At the PBEsol on HSE06 geometries level, Al on the Si site (Al_Si) in 4H-SiC (4H polytype, charge 0, spin 1/2, on the hexagonal site of Si, about C1 symmetry, nucleus: C with 4 Si at 1.89 to 1.90 Å, 6.25 Å from the atom with the most spin) (remark: the cell is far too small for this state; sensitive to the k-mesh; rough, as it's sensitive to the k-mesh) shows an isotropic HFCC for ¹³C of 1.95 MHz and a dipolar part of the ¹³C hyperfine interaction, (A∥ − A_iso)/2 of 3.74 MHz.